First-principles data

zinc blende gallium phosphide, Si replacing P, 1 of 16 replaced by WC (remark: doubtful: it includes the strain energy of another functional's geometry) → substitution energy E_sub 1.72 eV
(0001)-oriented ScInO3 surface in R-3, 14.2-Å-thick slab by DFT (LDA) → average nearest-neighbor distance 2.041 Å, vertical distance between the film's topmost and bottommost nuclei 12.07 Å, shortest interatomic distance 1.967 Å